Simulation summary

bond cleavage in NH3* to yield NH2* and H* on Mo(110) with an acetylacetonate adlayer of 2.3 ligands nm⁻², 1.75 nm² cell, acac: acetylacetonate by optB88-vdW//rev-vdW-DF2 (remark: the same calculation in rev-vdW-DF2 missed its lab check on clean surfaces' barriers; the layer has a lower arrangement that the search missed) -> activation barrier relative to the adsorbed reactant 1.07 eV
the reaction CHCO* → CH* + CO* on Ir(100) by RPBE//rev-vdW-DF2 -> activation barrier relative to the adsorbed reactant 0.52 eV
SiH3–Cl bond-breaking step SiH3Cl* → SiH3* + Cl* on Si-terminated CoSi2(111) with 0.7 iPr-dad nm⁻² preadsorbed, 1.49 nm² cell, iPr-dad: 1,4-diisopropyl-1,4-diazabutadiene by optB88-vdW//rev-vdW-DF2 (remark: the same calculation in rev-vdW-DF2 missed its lab check on clean surfaces' barriers) -> activation barrier relative to the adsorbed reactant 0.90 eV, reverse Ea relative to isolated adsorbed products 1.62 eV, ETS − E(gas-phase reactant) 0.41 eV
SiH4(ads) → SiH3(ads) + H(ads) on Me-amd-precovered (2.5 nm⁻²) Rh(111), 1.57 nm² cell, Me-amd: N,N'-dimethylacetamidinate by RPBE//rev-vdW-DF2 (remark: it may split as it lands; the path may rise further; only an estimate, as no saddle converged) -> activation barrier relative to the adsorbed reactant 0.55 eV
RuOF4(ads) → RuOF3(ads) + F(ads) on Ru(0001) at a NH precoverage of 7.9 nm⁻², slab area 1.02 × 10⁻¹⁴ cm² per cell by RPBE//rev-vdW-DF2 (remark: the layer rearranges into a higher form than its reference, and a lower one may exist; the barrier may be too high, as the path starts above the reactants' lowest state) -> activation barrier relative to the adsorbed reactant 0.66 eV